Computed values

Within HLE17, MgCdSi<sub>2</sub>P<sub>4</sub> (I-4, tetragonal) is found to have a directionally averaged hole effective mass (harmonic mean) of 0.426 m_0. BaNiZnCl<sub>6</sub> (P312, trigonal) was studied in DFT (r2SCAN) (remark: doubtful), where its directionally averaged hole effective mass (harmonic mean) equals 3.254 m_0. HgZn<sub>3</sub>Se<sub>3</sub>Te (Pmm2, orthorhombic) was studied in DFT-PBEsol, where its directionally averaged hole effective mass (harmonic mean) equals 0.109 m_0, its polycrystalline shear modulus in the Voigt-Reuss-Hill approximation equals 22.92 GPa, its aggregate Young's modulus Y (VRH) equals 60.67 GPa, its Poisson's ratio (Voigt–Reuss–Hill average) equals 0.323 and its longitudinal sound speed in the polycrystalline material equals 3.745 km s⁻¹. Bi<sub>2</sub>ZrO<sub>5</sub> (Cmc2<sub>1</sub>, orthorhombic) was studied in AM05 (remark: doubtful), where its directionally averaged hole effective mass (harmonic mean) equals 1.611 m_0.